With optB88-vdW//r²SCAN+rVV10, we obtain for the reaction MoF6 → MoF5* + F* on disordered RuO2 layer on Ru(0001), with 3.8 OH per nm² (a model of ruthenium's native oxide) (1.57 nm² cell) (remark: not checked against measurements; a structure isn't fully relaxed; its electronic state is in doubt; one patch of a glass that a learned potential made) a reaction energy before product desorption, relative to the separated reactants of -0.74 eV. Calculations on the product complex for MoCl5 + SiH(NH2)3 → MoHCl4 + SiCl(NH2)3 in the gas phase (doublet; second reactant: a molecular model of a hydride on nitride; surface modeled: silicon nitride) with PBE0-D3(BJ)//ωB97X-D3(BJ) (remark: not checked against measurements) yield a 298 K enthalpy referenced to the isolated reactants of -147.1 kJ/mol. Calculations on H⁻ production by DEA to gas-phase HCNH with HCN as the neutral fragment (parent molecule: iminomethyl radical) with r²SCAN-D4//ωB97X-D3(BJ) (remark: not checked against measurements) yield a reaction threshold energy from thermochemistry at 0 K of 0.33 eV. Calculations on Pd at the Σ9 (114)[1-10] symmetric tilt grain boundary in bcc Mo (one solute atom per 0.84 nm²) with RPBE (remark: the same calculation in r2SCAN missed its lab check) yield a ΔE_seg for the most stable segregation site, bulk Mo substitutional reference (negative = attractive) of -0.95 eV.